Calculated properties

- indium selenide In₂Se in P6₃/mmc, hexagonal, (0001) surface, 16.9 Å thick film: HSE (remark: doubtful: this k-mesh is coarse for a metal) work function 3.43 eV
- SnGe₅SSe₅ in Pm, monoclinic, neutral S antisite on the Ge site (SGe) (site 3 of 5), 24-atom supercell: r²SCAN mean outward shift of the defect site's first shell of neighbours 0.275 Å, largest shift of a host atom 0.572 Å
- AgCuAl6 in Fm-3m, Co substituting for Cu, 1 in 4: GGA-PBEsol density of states within about 0.4 eV of the Fermi level 0.406 states/eV per atom
- scandium niobium oxide ScNbO₄ in C2/c, monoclinic: HSE volume 10.9 Å³ per atom
- lanthanum yttrium tin oxide La₂Y₂Sn₂O in I4/mmm, tetragonal, neutral vacant Sn site (VSn), 35-atom simulation cell, with respect to the elemental phases: SCAN+rVV10 (remark: doubtful: it includes the strain energy of another functional's geometry) formation energy 3.78 eV
- Zr2Nb3Fe in R-3m, Ru substituting for Fe, 1 in 4: PET-OMat-S (machine-learned potential) substitution energy -0.85 eV
- potassium copper telluride KCuTe in P6̄m2, hexagonal, (112̄0) surface, 6.6 Å thick film: HSE electron affinity 2.25 eV
- cobalt platinum oxide CoPt₂O₆, film, in (101̄0) orientation,, film thickness ~13 Å, plane indexed on the ordered lattice, Se replacing the outermost O atoms: r²SCAN density of states within about 0.2 eV of the Fermi level 0.306 states/eV per atom, spin polarisation near the Fermi level -68.23 %, largest spin moment on one atom 2.878 μB
- Ba-Sr-Mg compound Ba₂SrMg in P4/mmm, tetragonal: SevenNet-0 (machine-learned potential) (remark: without LO-TO splitting) highest zone-center phonon 139 cm⁻¹
- ScCr2Te4 in C2/m: GGA-PBEsol (remark: without LO-TO splitting) highest zone-center phonon 245 cm⁻¹
- potassium vanadium bromide KV₂Br₆ in P3̄1m, trigonal: HSE largest spin moment on one atom 2.379 μB
- Al₂Ga₂NP₃ in Cm, monoclinic: LDA (remark: doubtful: the gap is so narrow that the bands may be inverted) hole mass (harmonic mean over directions) 0.249 m_e
- titanium ruthenium silicide TiRuSi in Pnma, orthorhombic, As-for-Si substitution (AsSi), 1/8 substitution: GGA-PBEsol substitution energy 0.16 eV
- francium tantalum chloride Fr₂TaCl₆ in Fm3̄m, cubic, (111) surface, 18.0 Å thick film: HSEsol (remark: doubtful: it includes the strain energy of another functional's geometry) surface energy 0.05 J/m²
- La3As2S in P-3m1: PET-MAD-S 1.6 (machine-learned potential) formation energy -2.08 eV per atom
- strontium palladium fluoride SrPdF₅ in C2/c, monoclinic: AK13 computed widest gap near the Fermi level 6.757 eV, computed gap between filled and empty levels 0.000 eV
- CuC2N3 in Cmcm, As substituting for Cu, 1 in 6: r²SCAN+D3(BJ) net spin moment of the cell 2 μB, largest spin moment on one atom 0.665 μB
- Y3Te2Se in I4/mmm, (110) surface, 8.9 Å film: SevenNet-0 (machine-learned potential) surface energy 0.31 J/m²
- Sr₄Sb₂N in I4/mmm, tetragonal, (100) surface, 10.0 Å thick film: HSE (remark: doubtful: it includes the strain energy of another functional's geometry) surface energy 0.63 J/m²
- zirconium vanadium nitride Zr₃VN₄ in Pm3̄m, cubic: GGA-PBEsol (remark: not the ground state) computed band gap 0.00 eV
- Hf-Ag-Zn compound HfAg₄Zn₅ in P4/mmm, tetragonal, (110) surface, 8.7 Å thick film: r²SCAN work function 4.39 eV
- Zr3GaN in Cmcm, (110) surface, 6.4 Å film: LDA (remark: doubtful: it includes the strain energy of another functional's geometry) surface energy 2.32 J/m²
- MgSiPAs in Cc, monoclinic, (010) surface, 8.3 Å thick film: LDA (remark: doubtful: it includes the strain energy of another functional's geometry) surface energy 0.88 J/m²
- K2CdCl2Br2 in I4/mmm: MS1 volume 32.8 Å³ per atom
- Ba-Zn-Al compound Ba₂ZnAl₂ in Immm, orthorhombic: GGA-PBEsol (remark: without LO-TO splitting) highest zone-center phonon 292 cm⁻¹
- ruthenium aluminum phosphide Ru₆Al₅P in C2/m, monoclinic, Ga-for-Al substitution (GaAl) (site 2 of 3), 1/10 substitution: HSE (remark: doubtful: it includes the strain energy of another functional's geometry) substitution energy 0.87 eV
- AlB2P2As in Cmc21, neutral P vacancy (next to 2 B), 72-atom cell, from the pure elements: PET-OMat-S (machine-learned potential) formation energy 2.64 eV
- ordered In₀.₈₇₅Ga₀.₁₂₅P₀.₅As₀.₅ in Pmm2, orthorhombic, neutral native P interstitial (Pᵢ), 32-atom supercell: BLYP (remark: doubtful: the moment doesn't fit the electron count, so bands are partly filled on this k-mesh) net spin moment of the cell 0.749 μB, largest spin moment on one atom 0.122 μB
- yttrium manganese aluminum carbide YMn₂Al₂C in P4/mmm, tetragonal, neutral vacant Mn site (VMn), 24-atom supercell: AM05 density of states within about 0.4 eV of the Fermi level 0.613 states/eV per atom, spin polarisation near the Fermi level -24.65 %, net spin moment of the cell 7.56 μB, largest spin moment on one atom 1.876 μB
- Cd3Zn2TeSe4 in Cm: PET-MAD-S 1.6 (machine-learned potential) volume 27.3 Å³ per atom
- Ba5Zn4Ga in P4/mmm: GGA-PBEsol density of states within about 0.2 eV of the Fermi level 0.705 states/eV per atom
- scandium zirconium oxide Sc₂ZrO in Cmmm, orthorhombic, neutral Xe in an interstitial position (Xeᵢ), 36-atom supercell: r²SCAN+rVV10 density of states within about 0.4 eV of the Fermi level 0.699 states/eV per atom